Task: estimate the rev-vdW-DF2//r2SCAN+rVV10 result for the etch step (*N)ZrF3 + H2O(g) → *NH + ZrF3(OH)(g) (H2O breaking the last Zr-N back bond; once the site has reacted with 2 HF; Zr in place of the reacting Si atom; the site also has a dative bond to *NH2) on β-Si3N4(0001) with 6.0 NH2 and 6.0 NH per nm² (1.50 nm² cell) (remark: r2SCAN+rVV10 missed its lab check on barriers).
Answer: activation energy from the adsorbed state 0.58 eV, transition state energy ETS referenced to the free reactants 0.10 eV, E(TS) − E(adsorbed products) 0.94 eV and effective barrier (largest energy rise from an earlier to a later state along the pathway, including desorption) 1.52 eV

Q: What does scalar-relativistic LDA give for an isolated pair of neutral Kr and Re atoms (lowest electronic state found, head-on collision, by centre-of-mass energy) (remark: not checked against measurements)?
A: The minimum approach distance at an energy of 300 eV is 0.932 angstrom, the minimum approach distance at an energy of 1000 eV is 0.688 angstrom and the minimum approach distance at an energy of 3000 eV is 0.508 angstrom.